Calculated properties

Q: What does HSE06 on r²SCAN geometries (VASP) give for one As atom replacing one C atom at the (3,1)-type single Shockley SF on (0001) in SiC (carborundum) (space group P6₃mc) (4H polytype, Zhdanov notation read towards the Si face, charge state +1) (remark: not checked against measurements; uncertain by about 0.005 eV from the potential step across the fault)?
A: The segregation energy (on the site nearest the fault plane, negative if bound, from the bulk's cubic site, from the side of the polar fault on which the guest's energy is lower) is 0.113 eV and the segregation energy (on the site near the fault that is lowest in r2SCAN, but not in this method, negative if bound, from the bulk's cubic site, from the side of the polar fault on which the guest's energy is lower) is 0.016 eV.